F/a-HfO2 at 6.7 F atoms nm⁻², surface Hf atom (bonded to 5 O and F, and to Cl of the adsorbate; 3.4 Å below the adsorbate-free surface's top heavy atom) beside intact adsorbed SiCl4, areal coverage of 0.84 per square nanometer / HSE06 ΔSCF on r²SCAN+rVV10 geometries (remark: its lab check passed, but had no case like this; one small patch, and a learned potential made the glass; the surface is metastable, as it has a lower form; at best metastable, as a reacted form is lower; less sure for a transition metal in a compound) / Hf 4f7/2 chemical shift referenced to the substrate's own Hf 4f7/2 line 0.73 eV